First-principles data

Task: estimate the hybrid DFT (HSE06) result for PuIr2Si2 in P4/nmm (+2.25% uniaxial strain along [110]) (remark: not the ground state).
Answer: theoretical band gap 0.00 eV

Q: What does DFT-LDA give for trigonal ZrMo$_2$O$_8$ in P-3m1, trigonal (+2% axial strain in the [1-100] direction)?
A: The theoretical direct band gap is 3.211 eV.

Q: What does DFT (r2SCAN) give for tetragonal Sc$_3$CoCu$_2$ in P4/mmm, tetragonal?
A: The electronic density of states near the Fermi level (within about 0.2 eV) is 0.604 states/eV per atom, the spin polarisation in the vicinity of the Fermi level is 13.54 % and the maximum atom-resolved spin moment is 1.181 μ_B.

Task: estimate the r2SCAN+SOC result for La4BiS7 in P-4m2 (at 1 GPa).
Answer: electronic density of states near the Fermi level (within about 0.4 eV) 0.219 states/eV per atom

Q: What does DFT (r2SCAN) give for a freestanding sheet of GeSbGaTe$_4$ (remark: doubtful)?
A: The ionization potential (IP) is 4.70 eV.

Q: What does rev-vdW-DF2 give for PtMoS4 in C2/m?
A: The volume is 18.5 A^3/atom.

Task: estimate the HSE06+D3(BJ) result for trigonal Sn$_3$S$_4$Te$_2$ in P3m1, trigonal (at the lattice parameters of Mo$_3$S$_4$Te$_2$).
Answer: electronic density of states near the Fermi level (within about 0.2 eV) 0.211 states/eV per atom

Task: estimate the DFT-LDA result for Ge3SiC in Cm.
Answer: theoretical band gap 0.00 eV

Q: What does hybrid DFT (HSE06) give for hexagonal HfRuSi in P-62m, hexagonal?
A: The theoretical band gap is 0.00 eV.

Q: What does GW (G₀W₀@PBE) give for orthorhombic ordered MgS$_{0.25}$Se$_{0.75}$ in Pmm2, orthorhombic?
A: The theoretical band gap is 4.16 eV.

Task: estimate the DFT (r2SCAN) result for tetragonal Fe$_2$Ni$_3$Cu in P4/mmm, tetragonal.
Answer: electronic density of states near the Fermi level (within about 0.2 eV) 0.616 states/eV per atom, spin polarisation in the vicinity of the Fermi level -57.07 % and maximum atom-resolved spin moment 2.869 μ_B

Task: estimate the hybrid DFT (HSE06) result for CdMg2ZnS4 in P3m1 (P3m1 order with 20% unlike pairs).
Answer: volume 22.7 A^3/atom

Task: estimate the DFT (r2SCAN) result for rhombohedral Co$_2$Pt$_2$Ni$_3$ in R-3m, rhombohedral (-1.2% axial strain in the [1-100] direction).
Answer: electronic density of states near the Fermi level (within about 0.2 eV) 1.044 states/eV per atom, spin polarisation in the vicinity of the Fermi level -71.46 %, maximum atom-resolved spin moment 2.058 μ_B, total energy per atom referenced to zero strain 1.708 meV/atom and uniaxial stress (tension positive) -3.772 GPa

Q: What does evGW@r2SCAN give for cubic ordered Mg$_{0.5}$Zn$_{0.5}$Co$_2$S$_4$ in F-43m, cubic (biaxial ε$_∥$ = -3%, (111) plane)?
A: The theoretical direct band gap is 1.697 eV.

Q: What does SevenNet-l3i5 (machine-learned potential) give for SrHOCl in P63mc?
A: The ΔE relative to C2/m is -5.46 meV/atom.

Q: What does DFT (PBEsol) give for tetragonal Ba$_2$Cu$_2$NiO$_2$Se$_2$ in I4/mmm, tetragonal?
A: The net magnetic moment μ is 0.06 Bohr magnetons per atom.

Task: estimate the hybrid DFT (HSE06) result for monoclinic WTiTe$_4$ in Cm, monoclinic.
Answer: theoretical band gap 0.00 eV

Task: estimate the PET-OMat-S (machine-learned potential) result for RbKCu4Cl4I2 in Pm (+4.5% biaxial strain in the (100) plane).
Answer: volume 28.3 A^3/atom

Task: estimate the DFT (r2SCAN) result for tetragonal BiSF in P4/nmm, tetragonal (at the lattice parameters of YSF).
Answer: elastic stiffness constant C$_{33}$ 235.3 GPa, elastic stiffness constant C$_{44}$ 46.91 GPa, ν$_H$ 0.331, polycrystalline longitudinal elastic wave velocity v$_l$ 5.162 km s⁻¹, polycrystalline shear wave velocity 2.594 km s⁻¹ and Debye temperature from elastic wave velocities 342.2 K

Q: What does DFT-LDA give for tetragonal Nb$_2$RuPt$_3$Si$_4$ in P-4m2, tetragonal (under 15 GPa pressure)?
A: The theoretical band gap is 0.00 eV.

Task: estimate the DFT (PBEsol) result for monoclinic Na$_3$Mn$_2$BiO$_6$ in C2, monoclinic (biaxial ε$_∥$ = +0.75%, (001) plane).
Answer: maximum atom-resolved spin moment 3.471 μ_B, total energy per atom referenced to zero strain 0.831 meV/atom and half-trace of the in-plane stress tensor (compression negative) 1.711 GPa

Task: estimate the SOGGA result for rhombohedral Zr$_4$CrN$_5$ in R-3m, rhombohedral (remark: doubtful: it includes the strain energy of another functional's geometry).
Answer: formation energy from the elements -1.65 eV per atom

Task: estimate the rVV10 result for triclinic C$_{16}$H$_4$Cl$_4$N$_4$ in P-1, triclinic (biaxial ε$_∥$ = -0.5%, (001) plane).
Answer: total energy per atom referenced to zero strain 0.039 meV/atom and half-trace of the in-plane stress tensor (compression negative) -0.104 GPa

Task: estimate the DFT (PBEsol) result for monoclinic Mn$_3$Pd$_{11}$ in C2/m, monoclinic (at the lattice parameters of Mn$_3$Au$_{11}$).
Answer: electronic density of states near the Fermi level (within about 0.4 eV) 1.115 states/eV per atom, spin polarisation in the vicinity of the Fermi level 8.28 % and maximum atom-resolved spin moment 4.072 μ_B